At the optB88-vdW//rev-vdW-DF2 level, the ruthenium complex Ru(cyclo-C(CHCH₃)CHCHCHCHCH)(CH₂CHCHCH₂) adsorbed on the (101̄1) face of Ru (remark: the same calculation in rev-vdW-DF2 missed its lab check; a bond is so stretched that an adsorbate may be little more than its pieces) shows a formation energy, ΔE_form, using solid Ru, CH₄ gas and H₂ gas as references of 8.20 eV. At the DFT (r2SCAN) level, oxygen interstitial in low-density a-InGaZnO₄ with a density of 5.24 g cm⁻³ (at a site where it rests at charge 0 as a peroxide ion, with O bonded to Ga at 1.93 Å, In at 2.28 Å, and O bonded to Zn at 1.96 Å, In at 2.22 Å, Fermi level at the conduction band minimum, against ½O2) (remark: a learned potential made the glass; not checked against measurements, and a related check on crystals missed; one site in one model) shows a formation energy of the defect in the 0 charge state of 0.87 eV and a formation energy of the defect in the -2 charge state of -0.52 eV. According to RPBE//rev-vdW-DF2, atomic B adsorbed on Mo(110) (remark: the same calculation in rev-vdW-DF2 missed its lab check) has a ΔE_f [BH₃(g)/H₂(g) reference] of -0.77 eV.